crystal & space group & method & result \\
\hline
Ti$_5$W$_4$Al$_2$B$_4$C$_5$ & P6$_3$/mmc & r2SCAN & volumetric mass density 8.66 g/cm³; E$_{hull}$ (compound itself excluded from the hull) 33 meV atom⁻¹; crystal binding energy relative to isolated atoms 6.94 eV/atom; density of states at the Fermi level 0.36 per eV per atom \\
K$_2$BeH$_4$ & Pnma & r2SCAN & volumetric mass density 1.51 g/cm³; E$_{hull}$ (compound itself excluded from the hull) -38 meV atom⁻¹; crystal binding energy relative to isolated atoms 2.50 eV/atom \\
Al8NbMo3N16H8 & P-3m1 & r2SCAN & volumetric mass density 3.60 g/cm³; E$_{hull}$ (compound itself excluded from the hull) 72 meV atom⁻¹; crystal binding energy relative to isolated atoms 5.07 eV/atom; density of states at the Fermi level 0.10 per eV per atom \\
Ti$_4$GaC$_3$Sb & R3m & r2SCAN & volumetric mass density 5.81 g/cm³; E$_{hull}$ (compound itself excluded from the hull) 49 meV atom⁻¹; crystal binding energy relative to isolated atoms 6.01 eV/atom; density of states at the Fermi level 0.28 per eV per atom \\